Simulation summary

Calculations on zinc-blende CdTe in F-43m (+0.5% uniaxial strain along [111]) with WC yield an energy difference ΔE with respect to the unstrained lattice of 0.127 meV/atom and a stress along the uniaxial loading direction (positive for tension) of 0.264 GPa.

With WC, we obtain for Co3Fe4Ni in Cmmm, #65 (-1% biaxial strain in the (001) plane) an average DOS within approximately ±0.2 eV of the Fermi level of 1.020 states/eV per atom, a DOS spin polarization near E_F of -71.35 % and a maximum local spin moment of 2.674 Bohr magnetons.

With MACE-MPA-0 (machine-learned potential), we obtain for Cd5Zn5S2Te8 in Cm a frequency of the lowest Γ-point optical mode (negative values denote imaginary frequencies) of 22.63 cm^-1.

With PBE, we obtain for LuO8Ta2Y in C2, #5 a heat of formation of -3.29 eV/atom.

With PBEsol, we obtain for open-framework Si (Si24) in Cmcm (-3.6% uniaxial strain along [010], other dimensions held) a calculated electronic band gap of 0.21 eV. In experiments on unstrained Si (Si24, Cmcm), the band gap is 1.35 eV (quasi-direct).

With PBE, we obtain for La2PtSi6 in Amm2, #38 (-0.8% biaxial strain in the (001) plane) an average DOS within approximately ±0.2 eV of the Fermi level of 0.340 states/eV per atom.

Calculations on simple cubic elemental antimony with WC yield a mean magnitude of the group velocity on the Fermi surface of 15.86 10⁵ m/s.

Calculations on Co4B3 in C2/c with PBE yield a shortest Co–X distance (X in the first shell) of 1.998 Å and a longest center-to-vertex distance in the Co coordination polyhedron of 2.237 Å.

Calculations on Co2NiSi3Ti3 in Amm2, #38 (+3% uniaxial strain along [100]) with PET-OMat-S (machine-learned potential) yield an energy difference ΔE with respect to the unstrained lattice of 5.611 meV/atom and a stress along the uniaxial loading direction (positive for tension) of 4.816 GPa.

Calculations on MoOS in F-43m with PBE yield a lattice parameter along the a axis of 5.527 Å, a volumetric mass density of 5.664 g cm⁻³, a mean nearest-neighbor separation of 2.393 Å, a shortest Mo–X distance (X in the first shell) of 2.393 Å and a longest center-to-vertex distance in the Mo coordination polyhedron of 2.393 Å.

With PBEsol, we obtain for BaCCo2N in Fmmm, #69 (-3% biaxial strain in the (001) plane) an average DOS within approximately ±0.2 eV of the Fermi level of 0.540 states/eV per atom, an energy difference ΔE with respect to the unstrained lattice of 46.24 meV/atom and an average of the two in-plane principal stresses (tension taken as positive) of -15.69 GPa.

Calculations on Co2Mg11 in I-43m, #217 with SevenNet-l3i5 (machine-learned potential) (remark: without LO-TO splitting) yield a highest-frequency Γ mode without LO–TO splitting of 333 cm^-1.

With PBEsol, we obtain for GeN4Si2 in Pm, #6 (+0.8% uniaxial strain along [001]) a lattice parameter along the a axis of 7.751 Å, a b of 2.964 Å, a cell parameter along the c axis of 7.828 Å, a volumetric mass density of 3.944 g cm⁻³, a mean nearest-neighbor separation of 1.756 Å and a shortest Ge–X distance (X in the first shell) of 1.794 Å.

With revPBE+D3, we obtain for magnesium diiodide (MgI2) in R-3m, #166 a calculated minimum direct energy gap of 3.821 eV.

Calculations on SnSi3Ge4 in Pmm2 (-4.5% biaxial strain in the (001) plane, other dimensions held) with r2SCAN yield a mean nearest-neighbor separation of 2.355 Å, a shortest Sn–X distance (X in the first shell) of 2.523 Å and a longest center-to-vertex distance in the Sn coordination polyhedron of 2.539 Å.

With rSCAN, we obtain for antiperovskite Cu3NPd a calculated electronic band gap of 0.00 eV.

Calculations on ordered Hf0.75Ti0.25O2 in I-42m, #121 with PET-OMAD-S+D3(BJ) (machine-learned potential) yield a cell volume per atom of 10.5 A^3/atom.

Calculations on cubic lanthanum gallium oxide with PBEsol yield a v_t (polycrystal) of 3.848 km/s and a Θ_D (elastic) of 563.4 K.

Calculations on AgBiEu in P63/mmc, #194 (+2% biaxial strain in the (0001) plane) with rSCAN yield a total magnetic moment per atom of 2.33 μ_B/atom.

Calculations on dicesium selenide (Cs2Se) in Fdd2, #43 with PBEsol yield a heat of formation of -1.02 eV/atom.

Calculations on Co4MoTi in F-43m, #216 (+1.5% uniaxial strain along [111]) with PBEsol yield a cell volume per atom of 11.8 A^3/atom.

Calculations on MoN2Zr in P-6m2, #187 (at 5 GPa) with PBE yield an average DOS within approximately ±0.2 eV of the Fermi level of 0.520 states/eV per atom and a mean magnitude of the group velocity on the Fermi surface of 2.664 10⁵ m/s.

Calculations on FeNb2O8Y in P2/c, #13 with PBE+U yield a maximum local spin moment of 4.320 Bohr magnetons.

With SevenNet-0+D3(BJ) (machine-learned potential), we obtain for MoSSe in P-6m2, #187 (+5.4% shear strain between [1-100] and [11-20]) an energy difference ΔE with respect to the unstrained lattice of 6.607 meV/atom and a shear stress component of 2.119 GPa.